| compound | case | theory | remark | thermochemical reaction threshold ΔE(0 K) [eV] |
|---|---|---|---|---|
| the gas-phase dissociative electron attachment e⁻ + PdCp(NH2) → PdCp + NH2⁻ | - | CCSD(T)//ωB97X-D3(BJ) | not checked against measurements; some of this molecule's thresholds have a large triples correction; a structure keeps a stray imaginary mode | 1.77 |
| gas-phase dissociative ionization e⁻ + AsMe2(OtBu) → AsMe2 + OtBu⁺ (rearranged) + 2 e⁻ | - | PBE0-D3(BJ)//ωB97X-D3(BJ) | not checked against measurements | 8.87 |
| gas-phase dissociative electron attachment e⁻ + Sc(OMe)3 → Sc(OMe)2 + OCH3⁻ | - | CCSD(T)//ωB97X-D3(BJ) | not checked against measurements | 3.48 |
| the gas-phase ion-pair formation e⁻ + VCpF → VF⁺ + Cp⁻ + e⁻ | - | PBE0-D3(BJ)//ωB97X-D3(BJ) | not checked against measurements | 10.26 |
| the gas-phase dissociative ionization e⁻ + BMe2(dmae) → BMe(dmae)⁺ + CH3 + 2 e⁻ | dmae: 2-dimethylaminoethoxo | ωB97M-V//ωB97X-D3(BJ) | not checked against measurements | 7.80 |
| gas-phase ion-pair formation e⁻ + Te(NH2)(NEt2) → Te(NEt2)⁺ + NH2⁻ + e⁻ | - | B2GP-PLYP-D3(BJ)//ωB97X-D3(BJ) | not checked against measurements; a ground state's spin is unsure | 8.70 |
| gas-phase dissociative ionization e⁻ + SbH2(OSiMe3) → SbH(OSiMe3)⁺ + H + 2 e⁻ | - | B2GP-PLYP-D3(BJ)//ωB97X-D3(BJ) | not checked against measurements | 10.08 |
| gas-phase dissociative ionization e⁻ + Ti(SiH3)(NMe2)3 → Ti(NMe2)3 + SiH3⁺ + 2 e⁻ | - | PBE0-D3(BJ)//ωB97X-D3(BJ) | not checked against measurements | 10.64 |